Computed values

| formula | case | functional | remark | adsorption energy (negative if bound) [eV] |
|---|---|---|---|---|
| CH4 adsorbed on the bare (111) surface of Si in a (2×2) adatom plus rest-atom reconstruction | coverage 0.65 per nm², intact | HSE06-D3//r²SCAN+rVV10 | the same calculation in r2SCAN+rVV10 missed its lab check | -0.23 |